Computed values

With HSE, we obtain for Va_Ga in β-Ga2O3 (in its lowest form at each charge) (remark: not checked against measurements) a ΔE_form at ε_vol = -1.5% (hydrostatic), q = -3, EF at VBM of 64 meV, a ΔE_form at ε_vol = +1.5% (hydrostatic), q = -3, EF at VBM of -82 meV, a change in defect formation energy at -2% biaxial strain in the (001) plane for charge state -3, with the Fermi level at the VBM of -136 meV, a change in defect formation energy at +2% biaxial strain in the (001) plane for charge state -3, with the Fermi level at the VBM of -344 meV, a formation energy change ΔE_form at the VBM for defect charge -3 (uniaxial stress ∥ [100], -1% strain) of 74 meV and a formation energy change ΔE_form at the VBM for defect charge -3 (uniaxial stress ∥ [100], +1% strain) of -91 meV.